| crystal | space group | functional | result |
|---|---|---|---|
| CsNaSeO4 | P63 | r2SCAN + spin-orbit coupling | energy separation of the spin-split valence bands 4 meV; spin-orbit-induced spin splitting in the conduction band 0.00 meV |
| KNaOsO$_{4}$ | I$\bar{4}$, no. 82 | r2SCAN + spin-orbit coupling | energy separation of the spin-split valence bands 48 meV; spin-orbit-induced spin splitting in the conduction band 27 meV; spin-splitting parameter α of the conduction band 0.19 eV Å |
| C$_{12}$H$_{5}$Cl$_{5}$ | P$\bar{1}$, no. 2 | r2SCAN + spin-orbit coupling | energy separation of the spin-split valence bands 0.00 meV; valence-band spin-splitting strength α$_{v}$ 0.00 eV Å; spin-orbit-induced spin splitting in the conduction band 0.00 meV; spin-splitting parameter α of the conduction band 0.00 eV Å |
| RbTlSnCl4 | I4mm | r2SCAN + spin-orbit coupling | energy separation of the spin-split valence bands 0.00 meV; spin-orbit-induced spin splitting in the conduction band 10 meV; spin-splitting parameter α of the conduction band 0.44 eV Å |
| Al$_{2}$TeSCl$_{2}$ | Cm, no. 8 | r2SCAN + spin-orbit coupling | energy separation of the spin-split valence bands 21 meV; valence-band spin-splitting strength α$_{v}$ 0.62 eV Å; spin-orbit-induced spin splitting in the conduction band 0.00 meV; spin-splitting parameter α of the conduction band 0.14 eV Å |
| C$_{4}$N$_{4}$S$_{4}$Cl$_{2}$ | Pbca, no. 61 | r2SCAN + spin-orbit coupling | energy separation of the spin-split valence bands 0.00 meV; valence-band spin-splitting strength α$_{v}$ 0.00 eV Å; spin-orbit-induced spin splitting in the conduction band 0.00 meV; spin-splitting parameter α of the conduction band 0.00 eV Å |
| C19H16ClRh | C2 | r2SCAN + spin-orbit coupling | energy separation of the spin-split valence bands 3 meV; spin-orbit-induced spin splitting in the conduction band 0.00 meV |
| C6H16N2S4W | P-1 | r2SCAN + spin-orbit coupling | energy separation of the spin-split valence bands 0.00 meV; valence-band spin-splitting strength α$_{v}$ 0.00 eV Å; spin-orbit-induced spin splitting in the conduction band 0.00 meV; spin-splitting parameter α of the conduction band 0.00 eV Å |
| CaMg$_{2}$SnCl$_{8}$ | P2/m, no. 10 | r2SCAN + spin-orbit coupling | energy separation of the spin-split valence bands 0.00 meV; valence-band spin-splitting strength α$_{v}$ 0.00 eV Å; spin-orbit-induced spin splitting in the conduction band 0.00 meV; spin-splitting parameter α of the conduction band 0.00 eV Å |
| RbK5I6 | C2/m | r2SCAN + spin-orbit coupling | energy separation of the spin-split valence bands 0.00 meV; valence-band spin-splitting strength α$_{v}$ 0.00 eV Å; spin-orbit-induced spin splitting in the conduction band 0.00 meV; spin-splitting parameter α of the conduction band 0.00 eV Å |
| Rb5AuSb2 | R-3m | r2SCAN + spin-orbit coupling | energy separation of the spin-split valence bands 0.00 meV; valence-band spin-splitting strength α$_{v}$ 0.00 eV Å; spin-orbit-induced spin splitting in the conduction band 0.00 meV; spin-splitting parameter α of the conduction band 0.00 eV Å |
| YSc(BO$_{3}$)$_{2}$ | R$\bar{3}$, no. 148 | r2SCAN + spin-orbit coupling | energy separation of the spin-split valence bands 0.00 meV; valence-band spin-splitting strength α$_{v}$ 0.00 eV Å; spin-orbit-induced spin splitting in the conduction band 0.00 meV; spin-splitting parameter α of the conduction band 0.00 eV Å |
| KLiSrBr$_{4}$ | P2$_{1}$/m, no. 11 | r2SCAN + spin-orbit coupling | energy separation of the spin-split valence bands 0.00 meV; valence-band spin-splitting strength α$_{v}$ 0.00 eV Å; spin-orbit-induced spin splitting in the conduction band 0.00 meV; spin-splitting parameter α of the conduction band 0.00 eV Å |
| BaCuInS$_{3}$ | Cmcm, no. 63 | r2SCAN + spin-orbit coupling | energy separation of the spin-split valence bands 0.00 meV; valence-band spin-splitting strength α$_{v}$ 0.00 eV Å; spin-orbit-induced spin splitting in the conduction band 0.00 meV; spin-splitting parameter α of the conduction band 0.00 eV Å |
| C$_{19}$H$_{17}$NO$_{3}$ | P$\bar{1}$, no. 2 | r2SCAN + spin-orbit coupling | energy separation of the spin-split valence bands 0.00 meV; valence-band spin-splitting strength α$_{v}$ 0.00 eV Å; spin-orbit-induced spin splitting in the conduction band 0.00 meV; spin-splitting parameter α of the conduction band 0.00 eV Å |
| C$_{8}$H$_{12}$CaN$_{2}$O$_{8}$ | P2$_{1}$/c, no. 14 | r2SCAN + spin-orbit coupling | energy separation of the spin-split valence bands 0.00 meV; valence-band spin-splitting strength α$_{v}$ 0.00 eV Å; spin-orbit-induced spin splitting in the conduction band 0.00 meV; spin-splitting parameter α of the conduction band 0.00 eV Å |
| microcline (KAlSi$_{3}$O$_{8}$) | - | r2SCAN + spin-orbit coupling | energy separation of the spin-split valence bands 0.00 meV; valence-band spin-splitting strength α$_{v}$ 0.00 eV Å; spin-orbit-induced spin splitting in the conduction band 0.00 meV; spin-splitting parameter α of the conduction band 0.00 eV Å |
| BaHgSe2 | Pmc21 | r2SCAN + spin-orbit coupling | energy separation of the spin-split valence bands 73 meV; valence-band spin-splitting strength α$_{v}$ 0.52 eV Å; spin-orbit-induced spin splitting in the conduction band 0.00 meV; spin-splitting parameter α of the conduction band 0.11 eV Å |
| C9H4N3OSTl | P21/c | r2SCAN + spin-orbit coupling | energy separation of the spin-split valence bands 0.00 meV; valence-band spin-splitting strength α$_{v}$ 0.00 eV Å; spin-orbit-induced spin splitting in the conduction band 0.00 meV; spin-splitting parameter α of the conduction band 0.00 eV Å |
| CsAgSiF$_{6}$ | P312, no. 149 | r2SCAN + spin-orbit coupling | energy separation of the spin-split valence bands 4 meV; spin-orbit-induced spin splitting in the conduction band 0.00 meV |
| Li$_{4}$Y$_{3}$InS$_{8}$ | R$\bar{3}$m, no. 166 | r2SCAN + spin-orbit coupling | energy separation of the spin-split valence bands 0.00 meV; valence-band spin-splitting strength α$_{v}$ 0.00 eV Å; spin-orbit-induced spin splitting in the conduction band 0.00 meV; spin-splitting parameter α of the conduction band 0.00 eV Å |
| Na2USe4 | Cmmm | r2SCAN + spin-orbit coupling | energy separation of the spin-split valence bands 0.00 meV; valence-band spin-splitting strength α$_{v}$ 0.00 eV Å; spin-orbit-induced spin splitting in the conduction band 0.00 meV; spin-splitting parameter α of the conduction band 0.00 eV Å |
| Y2MoO3(SeO3)3 | P-1 | r2SCAN + spin-orbit coupling | energy separation of the spin-split valence bands 0.00 meV; valence-band spin-splitting strength α$_{v}$ 0.00 eV Å; spin-orbit-induced spin splitting in the conduction band 0.00 meV; spin-splitting parameter α of the conduction band 0.00 eV Å |
| KTlHgSnTe$_{4}$ | I222, no. 23 | r2SCAN + spin-orbit coupling | energy separation of the spin-split valence bands 38 meV; spin-orbit-induced spin splitting in the conduction band 80 meV |